GaBNP (space group C2/m), sheet, 3 layers / r2SCAN+D3(BJ)-ATM / E_vac − E_CBM: 3.95 eV
InS (space group R-3m), sheet, 4 layers / r2SCAN+D3(BJ) / E_vac − E_CBM: 4.69 eV
(100) tetragonal Ba2CrFO3 surface (space group P4/nmm, #129), 7.9-Å-thick slab / HISS / E_vac − E_CBM: 1.01 eV
Bi2In3SbTe9, two-dimensional (2D) nanosheet / HSE06 (remark: doubtful) / E_vac − E_CBM: 4.93 eV
(010) monoclinic Cd4SeTe4Zn surface (space group Cm, #8), 8.9-Å-thick slab / MS0 / E_vac − E_CBM: 3.79 eV
orthorhombic Ga4SSe3 (space group Pmc2_1, #26), two-dimensional (2D) nanosheet, 1 monolayer / rVV10 (remark: doubtful) / E_vac − E_CBM: 4.36 eV
YLuO3 (space group R3c), (11-20) surface, 11.4 Å film / HSEsol / E_vac − E_CBM: 1.92 eV
MgGeO3 (space group P21/m), sheet, 2 layers / LDA / E_vac − E_CBM: 4.74 eV
(11-20) rhombohedral AgCuF6 surface (space group R-3, #148), 5.2-Å-thick slab / PBEsol / E_vac − E_CBM: 8.82 eV
(001) orthorhombic CaCuO2 surface (space group Cmcm, #63), 3.8-Å-thick slab / HSE06 / E_vac − E_CBM: 3.82 eV
(11-20) rhombohedral GdNaSe2 surface (space group R-3m, #166), 8.3-Å-thick slab / HSE06 / E_vac − E_CBM: 2.64 eV
(001) orthorhombic B4Mg surface (space group Pnma, #62), 7.4-Å-thick slab / HSE06 / E_vac − E_CBM: 3.49 eV
(001) tetragonal Ge3Si2 surface (space group I4_1/amd, #141), d_slab = 20.9 Å, hydrogen termination / LDA / E_vac − E_CBM: 3.96 eV
(110) monoclinic In2Te surface (space group C2/m, #12), 8.2-Å-thick slab / LDA / E_vac − E_CBM: 4.47 eV
(110) cubic Cl6Cs2Ru surface (space group Fm-3m, #225), 10.7-Å-thick slab / r2SCAN / E_vac − E_CBM: 5.78 eV
(11-20) rhombohedral AlLuMgO4 surface (space group R3m, #160), 6.7-Å-thick slab / HSE06 / E_vac − E_CBM: 1.69 eV
AuBiO2, film, in (001) orientation,, ca. 12 Å thick, in the ordered crystal's own setting, outermost Bi sites occupied by As / HSE06 / E_vac − E_CBM: 4.02 eV
Cd2Zn3S5 (space group Cm), (010) surface, 3.9 Å film / r2SCAN+D3(BJ) / E_vac − E_CBM: 3.39 eV
orthorhombic MgMoO6Te (space group P2_12_12, #18), two-dimensional (2D) nanosheet, 2 ML / EV93 / E_vac − E_CBM: 4.25 eV
(010) orthorhombic Cd4Se2Te3Zn surface (space group Imm2, #44), 8.8-Å-thick slab / sX-LDA / E_vac − E_CBM: 4.15 eV
(010) monoclinic AgGaSTe surface (space group Cc, #9), 12.7-Å-thick slab / mBEEF / E_vac − E_CBM: 4.15 eV
(001) orthorhombic CrS3Th surface (space group Pnma, #62), 11.7-Å-thick slab / HISS (remark: not the ground state; doubtful) / E_vac − E_CBM: 3.68 eV
(11-20) anti-CdCl2-type Cs2O surface (space group R-3m, #166), 6.2-Å-thick slab / PBEsol / E_vac − E_CBM: 1.55 eV [measured: Cs2O (R-3m): electron affinity 0.6 eV]
(001) monoclinic Al2O3 surface (space group P2_1/c, #14), 5.0-Å-thick slab / PBEsol / E_vac − E_CBM: 3.22 eV [measured: Al2O3 (phase not stated): electron affinity 1.35 eV]